## YNi4Ge2 (space group P42/mnm), (301) surface, no spin
r²SCAN results
surface energy: 1.7 J/m2

## Ca3MgFe2C6O18 (space group P-1, No. 2)
r2SCAN+U results
free path beyond which half of the heat is carried at 300 K by the Boltzmann equation in r2SCAN+U: 14.5 nm
share of the heat-carrying phonons' scattering that is by four-phonon collisions at 300 K by the Boltzmann equation in r2SCAN+U: 13.2 %

## (211)-oriented Ir4YCa2Ge4 surface (space group I-42m, No. 121)
r²SCAN results
surface energy: 1.4 J/m2

## Fe2Ni3 (space group I4/mmm), (103) surface
r²SCAN results
surface energy: 2.5 J/m2

## TiSc2O5 (space group Pnma, No. 62)
r²SCAN results
shear modulus: 115 GPa
Young's modulus: 293 GPa

## InZnAgTe3 (space group C2221, No. 20)
r2SCAN+rVV10 results
volume: 32 Å³/atom

## CaV3O8 (space group C2/m), start: r²SCAN
spin-polarised G₀W₀@r2SCAN (with PBEsol+U's spin-orbit coupling added) results
band gap by G0W0 from r2SCAN with spin-orbit coupling: 1.53 eV
splitting of the conduction edge between the spins by G0W0 from r2SCAN with spin-orbit coupling: 0.47 eV
margin from the conduction edge up to the lowest empty d level by G0W0 from r2SCAN with spin-orbit coupling: 0.00 eV

## Be2Pt3Na (space group P4/mmm, No. 123), spin-orbit: if heavy
Ziman's formula (on r2SCAN's electron-phonon coupling, with PBEsol's spin-orbit correction) results
rise of the phonon-limited resistivity with temperature at 300 K in r2SCAN, with any correction for spin-orbit coupling: 0.382 % per K

## scheelite-type SrMoO4 (space group I41/a)
r²SCAN results
lattice thermal conductivity in its best direction at 300 K by the Boltzmann equation in r2SCAN: 3.89 W/(m K)
rise in the lattice thermal conductivity in r2SCAN at 300 K with one isotope of each element: 1.4 %

## Ni3Co3Fe (space group P63/m, No. 176)
r²SCAN results
volume: 11 Å³/atom

## Zr5N2 (space group C2/c)
r²SCAN results
bulk modulus: 153 GPa

## ordered GeSe0.75S0.25 (space group P-1, No. 2)
r2SCAN's bands fitted to HSE06's (with spin-orbit coupling) results
band gap of the bands used, in HSE06 with spin-orbit coupling: 1.43 eV

## Zr3SiO8 (space group I-42m, No. 121)
HSE results
static dielectric constant: 21

## (001)-oriented UMnO4 surface (space group Imma, No. 74)
r2SCAN+U results
ionization energy: 5.9 eV

## h-Al2Ti
r²SCAN results
bulk modulus: 118 GPa

## VSeBr (space group I-4m2, No. 119)
r²SCAN results
formation energy: -1.1 eV/atom

## GeSiTe3 (space group P-31m, No. 162)
r²SCAN results
shear modulus: 11 GPa
Young's modulus: 27 GPa

## pyrochlore Ru2Lu2O7
r²SCAN results
bulk modulus: 216 GPa

## Ga2Sr2O5 (space group Pbam, No. 55)
r²SCAN results
net magnetic moment: 0.0 μB/atom

## HgMgSi2P4 (space group I-4, No. 82), temperature: 300, mass of: Hg, mass: 24.3
Boltzmann equation in r2SCAN, with Hg's mass set to 24.3 results
mean lattice thermal conductivity at 300 K by the Boltzmann equation in r2SCAN, with one element's mass changed: 16.52 W/(m K)
lattice thermal conductivity in its best direction at 300 K by the Boltzmann equation in r2SCAN, with one element's mass changed: 17.01 W/(m K)
lattice thermal conductivity in its worst direction at 300 K by the Boltzmann equation in r2SCAN, with one element's mass changed: 16.27 W/(m K)
ratio of the best direction's lattice thermal conductivity to the worst's at 300 K by the Boltzmann equation in r2SCAN, with one element's mass changed: 1.05
mean lattice thermal conductivity with one isotope of each element at 300 K by the Boltzmann equation in r2SCAN, with one element's mass changed: 16.65 W/(m K)
mean width of the phonons, as a share of their frequency, at 300 K by the Boltzmann equation in r2SCAN, with one element's mass changed: 0.87 %

## (103)-oriented Be3Co4B surface (space group P4/mmm, No. 123)
GGA-PBEsol results
work function: 4.9 eV

## (001)-oriented ZnCu2SiSe3S surface (space group Cm, No. 8)
r2SCAN+rVV10 results
surface energy: 0.6 J/m2

## W3BaO10 (space group P21/c, No. 14)
r2SCANh results
static dielectric constant: 17

## (20-1)-oriented Ge2SiSb3 surface (space group C2/m, No. 12)
r2SCAN+D4 results
ionization energy: 4.8 eV